Simulation summary

amorphous InGaZnO4 of low density (4.75 g/cm³), O atom (neighbours Ga at 1.86 Å (which has 4 O), Ga at 1.87 Å (3 O), Ga at 1.94 Å (4 O); 3.0 Å from the defect) at an O vacancy (charge +1; the missing O was bonded to 1 Ga and 2 Zn; nearest metals Ga at 1.8 Å, Zn at 2.6 Å, Zn at 2.8 Å, In at 3.0 Å and Ga at 3.7 Å) by HSE06 on r2SCAN geometries (remark: not checked against measurements; a learned potential made the glass; this form is never the stable one in HSE06) → Fermi contact coupling A_iso of ¹⁷O -45.4 MHz, principal ¹⁷O hyperfine coupling constant of smallest magnitude -33.8 MHz, ¹⁷O hyperfine principal value (intermediate in magnitude) -34.2 MHz, largest-magnitude ¹⁷O A-tensor principal component -68.1 MHz
gas-phase dissociative ionization e⁻ + SiMe3(OH) → SiMe3 + OH⁺ + 2 e⁻ by r2SCAN-D4//ωB97X-D3(BJ) (remark: not checked against measurements) → 0 K thermochemical threshold energy 18.35 eV
decomposition of surface-bound HCHO to surface-bound HCO and H on Ir(111) with 13.6 coadsorbed F atoms per nm², supercell area of 1.03 nm² by r2SCAN+rVV10//rev-vdW-DF2 (remark: not checked against measurements) → surface reaction energy ΔE, each adsorbate in its own cell -0.38 eV
pristine Ru(0001), reaction [C5H7O2]* + CoCp(CO)2 → [C5H7O2]Co(C5H5)(CO)* + CO (CoCp(CO)2 = dicarbonyl(cyclopentadienyl)cobalt) at a full inhibitor layer of acetylacetone (enol) (bound by Hacac → C5H7O2* + ½ H2; 2.5 per nm²), in-plane cell area 1.57 nm², pressure of the gas 10 Pa by transition-state theory on r2SCAN+rVV10 (remark: not checked against measurements; no saddle was found; the products lie above the transition state; with estimated vibrations) → log10(net TOF / s⁻¹) at 150 °C, without competing reactions -20.7, log10(net TOF / s⁻¹) at 250 °C, without competing reactions -17.0, log10(net TOF / s⁻¹) at 350 °C, without competing reactions -14.4
amorphous In-Ga oxide (In:Ga = 1:1), O atom (bonded to 3 Ga at 1.82 to 1.93 Å), defect-free, quenched sample 1 by HSE06 on r2SCAN geometries (remark: such values missed their lab check; a learned potential made the glass) → ¹⁷O quadrupolar coupling constant C_Q 5.43 MHz
alpha-quartz O2Si, arsenic–carbon defect pair (As_Si–C_Si), charge +1, C1 symmetry, local vibrational mode: the 2nd highest of 2 by PBEsol at r2SCAN's lattice (remark: its lab check passed, but had no case like this) → wave number within the harmonic approximation 1467 cm⁻¹
a-In–Ga–Zn–O with cation ratio In:Ga:Zn = 1:1:2, 14 O atoms (those within 4 Å of the defect) at an O vacancy holding one H (charge +1; as H on metal; the missing O was bonded to 1 In and 2 Zn; nearest metals Zn at 1.8 Å, In at 2.0 Å, Zn at 2.8 Å, Zn at 2.9 Å and Zn at 3.0 Å) by DFT (r2SCAN) (remark: not checked against measurements; a learned potential made the glass; without the cell's charged background, about 0.2 eV higher per unit of positive charge) → mean initial-state ΔE_B(O 1s) relative to the same atoms with no defect -0.01 eV
clean Mo(110) vs. a-Si3N4 bearing 4.3 NH2/nm² and 4.3 NH/nm², initial uptake of MoCl5 after the inhibitor (dimethylamino)trimethylsilane (100 Pa; a layer with a one-molecule gap in each cell wherever it stays), precursor supplied at 10 Pa by transition-state theory on r2SCAN+rVV10 (no better than guessing on published processes) (remark: this method missed its lab check on sticking probabilities; first steps on ideal surfaces, not a film's selectivity; one patch of a glass that a learned potential made; the slab has a lower form; this approach missed its lab check on selectivity; uptake on Mo(110) may be too high; uptake on Si3N4 may be too high) → log10 of the uptake selectivity for Mo(110) over Si3N4 (ratio of rates) at 250 °C 0.0, log10 of the uptake selectivity for Mo(110) over Si3N4 (ratio of rates) at 400 °C 0.1, log10 of the uptake selectivity for Mo(110) over Si3N4 (ratio of rates) at 550 °C 0.5
β-ZrF4(100) with one added ZrF4 unit, ligand transfer F* + HCl → Cl* + HF, which hands Cl to the added Zr atom (originally bonded to 6 F), 1.54 nm² supercell by ωB97M-V//r2SCAN+rVV10 (remark: r2SCAN+rVV10 missed its lab check on barriers; the saddle may be that of another motion) → activation energy from the adsorbed state 0.27 eV, transition-state energy relative to the separated reactants -0.20 eV, backward barrier from the adsorbed product state 0.47 eV, effective barrier including desorption, defined as the largest rise from any state to a later state 1.06 eV
W_i in amorphous TiSi, initially placed in the largest voids and relaxed, averaged over sites by DFT (r2SCAN) (remark: not checked against measurements; a learned potential made the glass) → solution energy relative to bulk W 0.40 eV
a-In–Ga–Zn–O with cation ratio In:Ga:Zn = 2:1:2, O atom (bonded to 2 In and 1 Zn at 1.91 to 2.22 Å), quenched structure 1, no defects by HSE06 on r2SCAN geometries (remark: such values missed their lab check; a learned potential made the glass) → ¹⁷O quadrupolar coupling constant C_Q 3.34 MHz
SiO2/4H-SiC(11-20), interstitial C (charge +2; 3.9 Å into the amorphous SiO2 from the interface; nearest its centre are C at 0.0 Å, O at 1.2 Å and O at 1.4 Å) in a stack by PBEsol on HSE06 geometries (remark: atoms' shifts narrowly missed their lab check; one small model of the interface; includes a wider rearrangement of the stack; not converged with the cell's size) → defect-induced O 1s core-level binding energy shift (initial-state approximation, single atom at 4.0 Å from the defect centre, 3rd highest in value of 3 groups there) 0.06 eV, defect-induced O 1s XPS binding energy shift in the initial-state approximation for an atom located 4.0 Å from the center of the defect, ranked 2nd of the 3 types there in descending order of value 0.12 eV, initial-state O 1s core-level shift (CLS) in binding energy due to the defect for a single atom at 4.0 Å from its centre (highest in value of 3 inequivalent sites there) 0.98 eV
CaCu5-type Cu5Y by r2SCAN + SOC + Boltzmann transport (remark: the same calculation in r2SCAN missed its lab check) → a-axis phonon-limited resistivity at 295 K 12.0 μΩ-cm, electron-phonon resistivity at 295 K along [001] 5.50 μΩ-cm, ρ_ph,avg at 295 K (average over directions) 8.61 μΩ-cm
amorphous HfO2 surface at a coverage of 6.7 OH per nm², Cl atom (bonded to Mo, and to Hf of the surface; accepting an H bond from O) of intact adsorbed MoOCl4, 0.84 nm⁻² coverage by PBEsol ΔSCF on r2SCAN+rVV10 geometries (remark: its lab check passed, but had no case like this; one small patch, and a learned potential made the glass; at best metastable, as a reacted form is lower; a bond of the surface opens) → Cl 2p3/2 core-electron binding energy (CEBE) from the adsorbate-free substrate's vacuum level on a scale anchored to one measured line 203.25 eV
a-In–Ga–Zn–O with cation ratio In:Ga:Zn = 4:2:3, In atom (neighbours O at 2.09, 2.09, 2.12, 2.17 and 2.20 Å; nearest metal In at 3.05 Å; 2.41 Å from the defect) at interstitial H (charge +1; as a hydroxyl; nearest metals Zn at 2.4 Å, In at 2.4 Å, In at 2.7 Å, In at 2.8 Å and In at 3.0 Å) by HSE06 ΔSCF on r2SCAN geometries (remark: not checked against measurements; a learned potential made the glass; without the cell's charged background, about 0.2 eV higher per unit of positive charge) → ΔBE(In 3d) relative to the In mean in the defect-free film -0.24 eV
tantalum cluster (n = 2) on a monolayer WSe2 support, non-reacted adsorption configuration by DFT (PBEsol) (remark: the same calculation in r2SCAN+rVV10 missed its lab check; rests on an intact structure that is metastable against reacting with the surface; the heaped form may be barely stable, or a saddle; the flat form isn't level) → energy of the heaped or upright form less the flat-lying form 1.03 eV
MgO [Fm-3m], boron–boron defect pair (B_Mg–B_Mg), charge 0, C2 symmetry, local vibrational mode: the highest of 6, shared by the defect's B and B by PBEsol at r2SCAN's lattice (remark: its lab check passed, but had no case like this; the structure may be metastable in r2SCAN) → wave number within the harmonic approximation 1306 cm⁻¹
RhSn4 [I4_1/acd], structure optimized with r2SCAN by LAK + Boltzmann transport with a constant mean free path (remark: the same calculation in r2SCAN missed its lab check) → Hall carrier concentration n_H at 295 K (from the magnitude of the mean R_H) 6.04 ×10²² cm⁻³, Hall mobility μ_H at 295 K per nanometer of mean free path 0.444 cm²/(V s)
SiHCH3 adsorbed on the Si-terminated (112) surface of tetragonal WSi2 by r2SCAN+rVV10//rev-vdW-DF2 (remark: the same calculation in rev-vdW-DF2 missed its lab check) → reaction energy to form it from the gases CH4, SiH4 and H2 -0.58 eV
Au3GeSr [P4/nmm], structure optimized with r2SCAN by LAK + Boltzmann transport with a constant mean free path (remark: the same calculation in r2SCAN missed its lab check) → Hall carrier concentration n_H at 295 K (from the magnitude of the mean R_H) 2.03 ×10²² cm⁻³, Hall mobility μ_H at 295 K per nanometer of mean free path 2.09 cm²/(V s)
Pca2₁ ZrO2 with Y on 6.25% and Ta on 6.25% of the cation sites, in-plane lattice fixed to the polar phase's (001) plane at 0% biaxial strain, most stable orientation of this phase, one Zr28Y2Ta2O64 special quasirandom structure by DFT (r2SCAN) (remark: not checked against measurements) → calculated band gap (counting any defect levels) 4.2 eV
bare W(110) surface, surface W atom (bonded to 10 W, and to Si of the adsorbate; 0.1 Å above the adsorbate-free surface's top heavy atom; one of 2 alike) beside reacted SiCl4 (split into ClSi (on W) and 3 × Cl (on W)), 0.88 nm⁻² coverage by r2SCAN ΔSCF on r2SCAN+rVV10 geometries (remark: its lab check passed, but had no case like this; other products may be lower) → E_B(W 4f7/2) (E_F = 0, calibrated to one experimental line) 31.24 eV, binding energy offset of the tungsten 4f7/2 photoemission peak from the substrate's own peak -0.15 eV, W 4f7/2 core-level shift excluding final-state screening, relative to the same line of the substrate 0.01 eV, screening component of the substrate-referenced tungsten 4f7/2 binding-energy shift -0.16 eV
gaseous CFCl3, name: trichlorofluoromethane by B2GP-PLYP-D3(BJ)//ωB97X-D3(BJ) (remark: not checked against measurements) → adiabatic ionization energy (cation is a weakly bound complex of fragments) 11.07 eV, EA_ad (anion greatly elongated) 0.90 eV, VDE (anion optimizes to a highly stretched structure) 2.88 eV
the transition state for diffusion of N into the Pt(111) surface, the most weakly bound atom of an adsorbed layer of 4.2 N atoms/nm² (2 per cell), with the others left on the surface, between its most stable site on the surface and that up to 2.15 Å deep by rev-vdW-DF2 → N vibrational frequency (lower of two transverse modes, frozen lattice) 724 cm⁻¹, larger of the two nitrogen normal-mode frequencies transverse to the reaction path with the host immobilized 727 cm⁻¹
bilayer ZrSe2 (antiparallel, AbC AcB stacking), sites labeled bottom to top, uppercase for anions and lowercase for cations by HSE06-D3(BJ) on r2SCAN+rVV10 geometries (remark: not checked against measurements) → change in electrostatic potential from the bottom vacuum to the top vacuum 55.4 mV
A-type La2O3, antimony dopant on a lanthanum site (Sb_La), lowest-energy configuration for each charge state by DFT (r2SCAN) (remark: not checked against measurements) → minimum eigenvalue of the elastic dipole tensor P(q = -2), electron chemical potential at the VBM (positive for a defect that expands the host) 8.0 eV, intermediate principal value of the elastic dipole tensor (positive = expansive) for charge state -2, Fermi level at the VBM 17.5 eV, highest principal component of the elastic dipole tensor, P_max (charge state -2, Fermi level at the valence band maximum, positive for expansion of the host) 22.8 eV
the aqueous cleavage of the B-O bond of [B(OH)2F-OSiH3]⁻ (a cluster model of borosilicate glass) by OH⁻, 3 further explicit waters, etchant at 1 mol/L, dissociative path by r2SCAN-D4/SMD//B3LYP-D4 (remark: this method missed its lab check; continuum solvation is poor at so high a charge) → Gibbs energy of activation at 25 °C taken as the largest increase from the reactants or any preceding minimum 63.8 kJ mol⁻¹, log₁₀(k_TST/s⁻¹) per bond (25 °C, [etchant] = 1 M) 1.6
Hf0.5Zr0.5O2/SiO2 (IL)/Si(001), Si dangling bond (backed by two Si and one O) (charge 0; spin moment 1 μB; 0.6 Å into the Si from the Si/SiO2 interface at the channel's upper face; nearest its centre are Si at 0.0 Å, O at 1.7 Å and Si at 2.3 Å) in a stack by PBEsol on HSE06 geometries (remark: atoms' shifts narrowly missed their lab check; one small model of the interface) → defect-induced Si 2p BE shift in the initial-state approximation (one atom, 4.0 Å from the defect center) 0.01 eV
one hafnium atom replacing a host atom in the outermost atomic plane of the stepped (211) face of rhodium by rev-vdW-DF2 (remark: this method missed its lab check on pure metals) → formation energy of substitutional Hf on the Rh site (referenced to the elemental solids) -2.57 eV, energy of the impurity at this site relative to the same kind of site 4.5 Å deep (negative means more stable here) -0.31 eV
a-In–Ga–Zn–O with cation ratio In:Ga:Zn = 2:3:1, In atom (neighbours O at 2.14, 2.20, 2.23 and 2.39 Å; nearest metal Zn at 3.21 Å; 1.85 Å from the defect) with the most spin in its sphere at an O vacancy (charge +1; the missing O was bonded to 1 In, 1 Ga and 1 Zn; nearest metals In at 1.9 Å, Zn at 2.3 Å, Ga at 2.6 Å, In at 3.0 Å and In at 3.2 Å) by LAK on r2SCAN geometries (remark: not checked against measurements; a learned potential made the glass; the isotropic part lacks core polarization; this form is never the stable one in HSE06) → ¹¹⁵In Fermi contact hyperfine coupling 6915 MHz, ¹¹⁵In A-tensor principal value (smallest by absolute value) 6813 MHz, intermediate-magnitude principal value of the ¹¹⁵In hyperfine tensor 6814 MHz, ¹¹⁵In hyperfine coupling tensor principal component (largest in magnitude) 7119 MHz
Na_i in amorphous ZrO2, for q = +1, averaged over cells with only the lowest-energy site of each counted by DFT (r2SCAN) (remark: a learned potential made the glass) → Q_B(Na) 0.87 e, total magnetic moment 0 Bohr magnetons
C [Fd-3m], chromium interstitial (Cr_i) by hybrid DFT (HSE06) (remark: a lower state may be missing; less sure for a partly filled d or f shell; the host's gap may be too narrow; this method missed its lab check) → (2+/+) level relative to the valence band maximum 0.32 eV, (2+/+) level's depth below the conduction band minimum 4.98 eV, (+/0) level relative to the valence band maximum 1.30 eV, (+/0) level's depth below the conduction band minimum 4.00 eV, (0/-) level relative to the valence band maximum 3.76 eV, (0/-) level's depth below the conduction band minimum 1.54 eV